Calculated properties

crystal	space group	case	functional	remark	result
monoclinic TaMgLaSrO6	Pc	oxygen-site fluorine, Wyckoff position 2a (0.0, 0.48, 0.79)	r²SCAN with HSE06 band edges	further charges may be stable	(1+/0) charge transition level above the VBM 4.90 eV; donor ionization energy (1+/0) 0.90 eV
Zn3BeSe4	P-43m	interstitial Zn	r²SCAN with HSE06 band edges	further charges may be stable	(2+/0) charge transition level above the VBM 1.98 eV; (2+/0) charge transition level below the CBM 1.01 eV